Simulation summary

Task: estimate the HSE12s result for LuLaP2 [R-3m, #166].
Answer: density of states within about 0.2 eV of the Fermi level 0.050 states/eV per atom

Task: estimate the LAK result for ZnPtHf4 [P4/mmm, #123].
Answer: density of states within about 0.2 eV of the Fermi level 0.550 states/eV per atom

Q: What does GGA-PBEsol give for CuAg2Pd5 [I4/mmm, #139] (remark: doubtful)?
A: The density of states within about 0.2 eV of the Fermi level is 0.716 states/eV per atom.

Task: estimate the MS2 result for ZnCaSr2Ba [P4/mmm, #123].
Answer: density of states within about 0.2 eV of the Fermi level 1.334 states/eV per atom